Computed values

| Compound | Functional | Log10 of the contact resistivity in Ω cm² |
|---|---|---|
| B-on-Si defect in atomic layer 4 (site 1, next to 4 Si atoms) of the Si/amorphous Ti₀.₅₀Si₀.₅₀ junction, sample 26 | a tunnelling model on r2SCAN (VASP, relaxed) | -9.16 |
| amorphous Ti₀.₃₃(Si,Ge)0.67 contact to Si₀.₅Ge₀.₅ with Si replaced by B at film site 2 (sample 3, neighbouring atoms 2 Ti, 3 Ge and 1 Si) | a tunnelling model on r2SCAN (VASP, relaxed) | -9.03 |